Computed values

At the G0W0@ωB97X-D3(BJ)//ωB97X-D3(BJ) level, gaseous SiH3(CH2SiMe3) (name: (trimethylsilylmethyl)silane) (remark: not checked against measurements) shows an electron binding energy of occupied level 12, numbered downward from the highest with degenerate levels taken together of 22.0 eV and an electron binding energy of occupied level 13, numbered downward from the highest with degenerate levels taken together of 23.2 eV.
At the G0W0@ωB97X-D3(BJ)//ωB97X-D3(BJ) level, gaseous B(vinyl)Cl2 (name: dichloro(vinyl)borane) (remark: not checked against measurements) shows an electron binding energy of occupied level 12, numbered downward from the highest with degenerate levels taken together of 24.8 eV, an electron binding energy of occupied level 13, numbered downward from the highest with degenerate levels taken together of 25.4 eV and an electron binding energy of occupied level 14, numbered downward from the highest with degenerate levels taken together of 26.4 eV.